[harmonic transition-state theory on optB88-vdW//rev-vdW-DF2] the reaction SiH2OC(CH3)(CHC(CH3)(O))* → SiHOC(CH3)(CHC(CH3)(O))* + H* on Ni/Si-terminated NiSi(010) (axes b < a < c) (remark: the same calculation in rev-vdW-DF2 missed its lab check on barriers): log10 of the forward rate constant in s⁻¹ (200 °C) = 12.3, log10 of the forward rate constant in s⁻¹ (300 °C) = 12.5, log10 of the forward rate constant in s⁻¹ (400 °C) = 12.6, log10 of the backward rate constant in s⁻¹ (300 °C, per site at unit coverages) = 10.7